Calculated properties

A (001)-oriented surface of wolframite indium tantalate (film 5.2 angstroms in thickness) was studied in HSE06@PBE, where its calculated smallest direct gap equals 4.512 eV. Measurements on AgGaSe2 (I-42d) find a band gap of 1.8 eV (chalcopyrite, 298 K). chalcopyrite silver gallium selenide was studied in HSE06@PBE, where its calculated smallest direct gap equals 1.270 eV.